## VHf2TaC4 (vanadium hafnium tantalum carbide) (R-3m), point defect Ti_Hf, 1 in 8
MS-PBEl results
density of states within about 0.4 eV of the Fermi level: 0.324 states/eV per atom

## Mg3HgZn2Te6 (P3m1), neutral Te vacancy (site 3 of 6), 36-atom cell
r2SCAN meta-GGA results
theoretical widest gap near the Fermi level: 1.033 eV
theoretical gap between filled and empty levels: 1.033 eV

## Ta5Mo (P4/mmm), neutral Ta vacancy (site 1 of 3), 24-atom cell, Mo-rich
r2SCAN meta-GGA results
formation energy: 3.25 eV

## Pb3CdS2Te2 (Pm), point defect Ag_Cd, 1 in 4
r2SCAN meta-GGA results
lattice constant a: 7.505 Å
lattice constant b: 4.334 Å
lattice constant c: 7.501 Å
mean distance from the doped site to its 3 nearest neighbours: 2.783 Å
change in volume per atom: -1.401 %

## wurtzite ZnSe (P63mc), Mo substituting for Zn, 1 in 18
r2SCAN meta-GGA results
remark: doubtful: a missing or small moment may come from starting with too little spin, or none
substitution energy: 3.87 eV

## rocksalt ZrC (Fm-3m), point defect F_C, 1 in 16
HSE06 hybrid DFT results
substitution energy: -3.74 eV

## MgZnSn2As4 (magnesium zinc tin arsenide) (I-4), point defect In_Mg, 1 in 5
DFT (PBEsol) results
remark: doubtful
substitution energy: 0.94 eV

## Pb3SnS4 (lead tin sulfide) (Pm), point defect Cu_Sn, 1 in 4
vdW-DF2 results
remark: doubtful: it includes the strain energy of another functional's geometry
substitution energy: 1.53 eV

## SrTl2SnCl6 (strontium thallium tin chloride) (R3), point defect Sr_Tl^{0} (site 2 of 2), 30-atom cell
GW (G₀W₀@r2SCAN) results
remark: doubtful
theoretical widest gap near the Fermi level: 2.736 eV

## TiNiGe2 (titanium nickel germanide) (P4/nmm), (100) slab, 5.5 Å film
r2SCAN meta-GGA results
work function: 4.57 eV

## Np2NSb (R-3m)
DFT (PBEsol) results
formation energy: -0.41 eV/atom

## In2GaAlAs4 (indium gallium aluminum arsenide) (R3m), point defect Ga_Al^{0}, 32-atom cell, from the pure elements
PBEsol+D3 results
remark: doubtful: it includes the strain energy of another functional's geometry
formation energy: 0.26 eV